HISS gives a P-for-O substitution in beta-Ga2O3 (C2/m) (4-fold Ga-coordinated O site, mean distance 2.01 Å, total magnetic moment 1 μB for q = +4 and 0 μB for q = +3) (remark: it has rearranged away from the named sites; one charge is never the lowest (negative U); the same atoms are lower as another defect; an unsure charge correction) a configuration coordinate displacement ΔQ for the +4/+3 transition of 7.03 amu^½ Å and a largest shift in atomic position between the relaxed +4 and +3 charge states of 0.77 Å.
DD-r²SCAN gives the Sn-S pair (Sn_Si–S_O) in α-quartz SiO2 (P3_221) (net magnetization 0 μB (q = 0), 1 μB (q = -1)) a configuration coordinate displacement ΔQ for the 0/-1 transition of 6.60 amu^½ Å and a largest shift in atomic position between the relaxed 0 and -1 charge states of 0.80 Å.
DFT-r2SCAN gives B on Si's site next to S on Si's site in diamond cubic Si (Fd-3m) (net spin 0 μB at charge +1 and 1 μB at charge 0) a configuration coordinate displacement ΔQ for the +1/0 transition of 0.53 amu^½ Å and a largest shift in atomic position between the relaxed +1 and 0 charge states of 0.03 Å.
DFT-HSE06 predicts that the vacancy-Cd pair (V_Ga–Cd_Ga) in wurtzite GaN (net magnetization 2 μB (q = -2), 1 μB (q = -3)) (remark: the pair isn't bound at some charges) has a configuration coordinate displacement ΔQ for the -2/-3 transition of 1.69 amu^½ Å and a largest shift in atomic position between the relaxed -2 and -3 charge states of 0.10 Å.
DFT-r2SCAN gives Ti on Hf's site next to interstitial H in monoclinic HfO2 (P21/c) (net spin 0 μB at charge -1 and 1 μB at charge -2, in a metastable form at charge -1) (remark: one charge is never the lowest (negative U); the pair isn't bound at some charges) a configuration coordinate displacement ΔQ for the -1/-2 transition of 1.60 amu^½ Å and a largest shift in atomic position between the relaxed -1 and -2 charge states of 0.13 Å.
HISS predicts that a Mo-for-Al substitution in wurtzite AlN (P6_3mc) (net magnetization 4 μB (q = -1), 5 μB (q = -2)) has a configuration coordinate displacement ΔQ for the -1/-2 transition of 3.15 amu^½ Å and a largest shift in atomic position between the relaxed -1 and -2 charge states of 0.29 Å.
HISS gives a Rh-for-Si substitution in 3C-SiC (net magnetization 0 μB (q = +1), 1 μB (q = 0)) a configuration coordinate displacement ΔQ for the +1/0 transition of 0.76 amu^½ Å and a largest shift in atomic position between the relaxed +1 and 0 charge states of 0.08 Å.
DFT-HSE06 predicts that Si on Hf's site in HfZrO4 (Pc) (net spin 0 μB at charge 0 and 1 μB at charge -1, in a metastable form at charge 0) has a configuration coordinate displacement ΔQ for the 0/-1 transition of 5.12 amu^½ Å and a largest shift in atomic position between the relaxed 0 and -1 charge states of 0.49 Å.